{"compound": "SrAgTeF (1 0 0)", "space_group": "P4/nmm", "system": "film thickness 6.4 Å", "method": "DFT (r2SCAN)", "calculated smallest direct gap [eV]": 0.872}
{"compound": "La3NbO7", "space_group": "C2221", "system": "Sr substituting for La (6-fold site), 16.7% Sr", "method": "TASK", "calculated widest gap near the Fermi level [eV]": 3.853, "calculated gap between filled and empty levels [eV]": 0.000, "measured": "undoped La3NbO7 (phase not stated): band gap 3.9 eV (powder)"}
{"compound": "Hf2SnSe6", "system": "neutral hafnium-on-tin antisite defect in a sheet, simulation box of 36 atoms", "method": "hybrid DFT (HSE06)", "height between the outermost atoms [Å]": 3.127, "mean outward shift of the defect site's first shell of neighbours [Å]": -0.026, "largest shift of a host atom [Å]": 0.027}
{"compound": "CrB-type zirconium monosilicide", "system": "lead replacing silicon, 1 of 12 replaced", "method": "DFT (r2SCAN)", "substitution energy [eV]": 2.58}
{"compound": "W4MoGe5Si5", "space_group": "P1", "method": "hybrid DFT (HSE06)", "density of states within about 0.4 eV of the Fermi level [states/eV per atom]": 0.096}
{"compound": "L10 FeNi", "space_group": "P4/mmm", "system": "(110) surface, 8.7 Å film", "method": "DFT (LDA)", "density of states within about 0.2 eV of the Fermi level [states/eV per atom]": 0.908, "spin polarisation near the Fermi level [%]": -53.82, "largest spin moment on one atom [μB]": 2.905}
{"compound": "WCo2Ni (1 0 0)", "space_group": "I4/mmm", "system": "film thickness 7.2 Å", "method": "DFT-PBEsol", "density of states within about 0.2 eV of the Fermi level [states/eV per atom]": 1.498}
{"compound": "Ca2MgRuO6", "space_group": "C2/m", "system": "neutral ruthenium vacancy, simulation box of 40 atoms", "method": "hybrid DFT (HSE06)", "net spin moment of the cell [μB]": 0.000, "largest spin moment on one atom [μB]": 0.967}
{"compound": "Sc2HfIn", "space_group": "P4/mmm", "method": "r²SCAN+SOC", "formation energy [eV/atom]": -0.29}
{"compound": "Rh3NiZn4", "space_group": "P4/mmm", "method": "hybrid DFT (HSE06)", "density of states within about 0.4 eV of the Fermi level [states/eV per atom]": 0.333, "shear modulus (Hill average) [GPa]": 79.58, "Young's modulus (Hill average) [GPa]": 207.3, "elastic constant C11 [GPa]": 242.4, "elastic constant C12 [GPa]": 141.4, "elastic constant C13 [GPa]": 139.5}
{"compound": "Ba2YS3", "space_group": "P-3m1", "method": "PET-OMAD-S (machine-learned potential)", "remark": "without LO-TO splitting", "highest zone-center phonon frequency [cm-1]": 256}
{"compound": "PtPdIn (0 1 0)", "space_group": "C2/m", "system": "film thickness 6.2 Å", "method": "r²SCAN+SOC", "remark": "doubtful: it includes the strain energy of another functional's geometry", "surface energy [J/m2]": 1.43}